We ran Stillinger-Weber (force field) on ordered Cd0.75Hg0.25S in No. 38 and found that its atomic volume is 25 Å^3/atom. We ran AM05 on Pd2CoSn in F-43m (remark: doubtful: it includes the strain energy of another functional's geometry) and found that its formation enthalpy is -0.2 eV atom⁻¹. We ran DFT (r2SCAN) on Rb2Al2BiAsH2 in No. 6 (-1.6% uniaxial strain parallel to [010]) and found that its strain energy is 1.255 meV/atom and its σ_uniaxial (tensile > 0) is -0.937 GPa. When Fe2Pd3Ni3 in Pm (-0.75% biaxial strain in the (001) plane) is calculated with DFT-PBEsol, the electronic DOS in a window of about ±0.2 eV centered on the Fermi energy is 1.030 states/eV per atom, the near-EF spin polarization is -62.17 %, the largest local magnetic moment (spin contribution) is 2.737 μB, the strain energy is 1.763 meV/atom and the mean in-plane stress (negative in compression) is -2.976 GPa. We ran B3LYP on ordered In0.2Al0.8As0.2Sb0.8 in No. 44 (using the GaAl4AsSb4 cell parameters) and found that its calculated band gap is 2.1 eV. We ran DFT (r2SCAN) on Co2Ag2Ni in I4mm (remark: doubtful: it relaxed to a cell whose proportions differ from the given one's by over 8%) and found that its electronic DOS in a window of about ±0.2 eV centered on the Fermi energy is 0.697 states/eV per atom, its near-EF spin polarization is -61.31 % and its largest local magnetic moment (spin contribution) is 2.130 μB. We ran MACE-MPA-0 (machine-learned potential) on Hf4NiPd7Pb4 in P-43m and found that its lowest zone-center optical phonon frequency (negative if imaginary) is -43.12 cm⁻¹. When Mg2Co2Ga in Immm is calculated with DFT (r2SCAN) (remark: doubtful), the atomic volume is 15 Å^3/atom. We ran DFT (r2SCAN) on PdCo2Pt5Ni2 in P2/m (-1% uniaxial strain along [100]) and found that its atomic volume is 14 Å^3/atom. When LuScTa2N4O2 in Fmm2 is calculated with LC-ωPBE, the calculated band gap is 6.8 eV. We ran TASK on In2Te2S3 in No. 12 and found that its calculated minimum direct band gap is 1.514 eV. We ran DFT (r2SCAN) on Cu2Ni3Sn2 in No. 12 (under 6 GPa) and found that its unit-cell edge length a is 11.14 Å, its unit-cell edge length b is 3.976 Å, its c-axis length is 4.824 Å, its density is 8.581 g/cm³, its mean nearest-neighbor separation is 2.409 Å and its distance from copper to the closest atom in its first coordination shell is 2.366 Å. We ran hybrid DFT (HSE06) on MgScNO in No. 57 (under 3 GPa) and found that its maximum first-shell bond length around nitrogen is 2.184 Å and its change in cell volume is -1.905 %. We ran hybrid DFT (HSE06) on ordered WZrS2.5Se1.5 in No. 156 (remark: doubtful: it includes the strain energy of another functional's geometry) and found that its formation enthalpy is -0.9 eV atom⁻¹. We ran DFT-PBEsol on Pb2RuBiO6 in No. 225 (using the Ba2RuBiO6 cell parameters) and found that its electronic DOS in a window of about ±0.2 eV centered on the Fermi energy is 0.217 states/eV per atom, its near-EF spin polarization is 49.48 % and its largest local magnetic moment (spin contribution) is 1.882 μB. We ran optB88-vdW on AgIrCu2Al2 in No. 42 (using the RuIrCu2Al2 cell parameters) and found that its electronic DOS in a window of about ±0.2 eV centered on the Fermi energy is 0.321 states/eV per atom. When CoPt2Pd in No. 123 (parallel magnetic moments) is calculated with WC, the largest local magnetic moment (spin contribution) is 2.071 μB. When Cu2Sn in No. 194 is calculated with MS-PBEl, the formation enthalpy is 0.1 eV atom⁻¹. We ran DFT-PBEsol on Pt3Si in No. 12 ((001)-plane biaxial strain: +0.75%) and found that its atomic volume is 15 Å^3/atom. When IrF4 in No. 43 is calculated with optPBE-vdW, the calculated band gap is 0.0 eV. We ran DFT (LDA) on H3CdSBr3 in No. 1 (remark: doubtful) and found that its hole effective mass mh* harmonically averaged over directions is 0.923 m_0. We ran DFT (r2SCAN) on Ni3PtAu2Cu9 in No. 8 (remark: doubtful) and found that its atomic volume is 13 Å^3/atom. When Na2CdPbO4 in No. 10 is calculated with DFT-PBEsol, the incompressibility is 85 GPa. When NpIr2 in No. 227 is calculated with DFT-PBEsol, the formation enthalpy is -0.3 eV atom⁻¹.